r²SCAN run on Mg1 Na1 O2 Rb1 [C2/c, #15] finished: density = 3.46 g/cm³, energy above competing phases = -8 meV/atom, cohesive energy = 3.77 eV/atom
r²SCAN run on B1 Li1 O2 [P41212, #92] finished: density = 2.85 g/cm³, energy above competing phases = 19 meV/atom, cohesive energy = 5.91 eV/atom; vs measured: B1 Li1 O2 (P21/c): density = 2.18 g/cm³
r²SCAN+U run on Co2 Ge1 Li2 O5 [P-1, #2] finished: density = 5.19 g/cm³, energy above competing phases = 36 meV/atom
r²SCAN run on Be1 C2 N2 Pt1 [R3m, #160] finished: density = 6.69 g/cm³, energy above competing phases = 325 meV/atom, cohesive energy = 5.79 eV/atom
r²SCAN run on SmCd3 [R-3m] finished: density = 8.30 g/cm³, energy above competing phases = 59 meV/atom, states at Fermi level = 0.89 per eV per atom
r²SCAN run on LiBeP [P4/nmm] finished: density = 1.99 g/cm³, energy above competing phases = -127 meV/atom, cohesive energy = 3.59 eV/atom; vs measured: density = 1.98 g/cm³ (anti-PbFCl type)
r²SCAN+rVV10 run on LiMg3S2Br3 [P3m1] finished: density = 3.27 g/cm³, energy above competing phases = 78 meV/atom, cohesive energy = 3.60 eV/atom
r²SCAN+rVV10 run on Li2(OH)I [Pnma] finished: density = 2.82 g/cm³, energy above competing phases = -3 meV/atom, cohesive energy = 3.54 eV/atom
r²SCAN run on Li1 Mn1 Ni1 Si1 [F-43m, #216] finished: density = 5.25 g/cm³, energy above competing phases = 85 meV/atom, cohesive energy = 3.86 eV/atom, states at Fermi level = 0.24 per eV per atom
r²SCAN run on F1 O3 Ta1 Zn1 [Amm2, #38] finished: density = 7.52 g/cm³, energy above competing phases = 19 meV/atom, cohesive energy = 5.86 eV/atom
r²SCAN+rVV10 run on Li4SnTeI4 [P4/nmm], no spin finished: density = 4.57 g/cm³, cohesive energy = 2.95 eV/atom
r²SCAN run on F6 Li3 Lu1 [Cmc21, #36] finished: density = 4.73 g/cm³, energy above competing phases = 105 meV/atom, cohesive energy = 5.00 eV/atom